DFT results

[r2SCAN+SOC] Pd2Si (Fm-3m), point defect Al_Si, 1 in 8: D(E) averaged from about 0.4 eV below to about 0.4 eV above EF = 0.412 states/eV per atom
[DFT-PBEsol] Pt2Al3 (P-3m1), V substituting for Al (11-fold site), 1 in 27: D(E) averaged from about 0.4 eV below to about 0.4 eV above EF = 0.246 states/eV per atom, spin polarization near the Fermi level = 17.72 %, cell spin magnetic moment = 1.045 μB, maximum spin magnetic moment on a single atom = 1.016 μB